According to r2SCAN+rVV10, K6HgCl8 (Fm-3m) has a density of 2.53 g/cm³, an energy above competing phases of 19 meV/atom and a cohesive energy of 3.11 eV/atom. At the r2SCAN+rVV10 level, RbTiF4 (Pmma) shows a largest atomic moment of 0.68 μB, a magnetisation of 0.00 T and a lead of parallel spins over the best other order of -29 meV per magnetic atom. At the DD-r2SCANH with spin-orbit coupling level, Rb2CeCl6 (P-3m1) shows an excess of the least direct gap over the band gap by DD-r2SCANH of 0.04 eV. According to HSEsol, RbLiZn3S4 (I-4m2) has a volume of 24 Å³/atom. According to r2SCAN, La5AgTi2O7S5 (Pnma) has a formation energy of -3.0 eV/atom. At the r2SCAN+U level, Ba4Mn2Nb2O11 (C2/m) shows a density of 6.07 g/cm³ and an energy above competing phases of 36 meV/atom. At the r2SCAN+U+rVV10 level, AgMnRuBr6 (P312) (remark: the magnetic order is undecided) shows a largest atomic moment of 4.55 μB, a magnetisation of 0.00 T, a size of the spin polarisation at Fermi level of 0.0 % and a lead of parallel spins over the best other order of -2 meV per magnetic atom. At the HSE06 level, CsBiOF2 (Pnma) shows a calculated least direct gap of 4.60 eV. According to r2SCAN+D4, P3N3Br8Cl2 (Cm) has a formation energy of -0.3 eV/atom. At the r2SCAN level, MnFeAs (Pnma) shows a magnetic moment of 0.6 μB/atom. At the r2SCAN level, NaCaPt2Cd (Pmmm) shows a formation energy of -0.6 eV/atom. At the HSE06 level, caesium iodide (Fm-3m) shows a calculated least direct gap of 4.89 eV. Measurements on CsI (Pm-3m) find a band gap of 6.4 eV. According to r2SCAN, (PHClF)(PClF2) (P1) has a volume of 22 Å³/atom. At the PBE level, CaLaIr7 (R-3m) shows a density of 15.51 g/cm³, an energy above competing phases of 51 meV/atom, a cohesive energy of 6.73 eV/atom and a states at Fermi level of 1.13 per eV per atom. According to r2SCAN+rVV10, Ga2(NH2)F5 (C2) has a volume of 10 Å³/atom. At the HSE06 level, Cu2InVS4 (P2) shows a calculated band gap of 2.0 eV.